DFT results

Formula, Theory, Remark, "Standard deviation over sites of the reaction energy of filling the O vacancy (from ½Cl2, charge 0 when empty and +1 when filled, Fermi level at the conduction band minimum) [eV]"
chlorine substituting for oxygen in amorphous indium gallium oxide with In:Ga = 1:5, DFT-HSE06, a learned potential made the glass; not checked against measurements, 0.45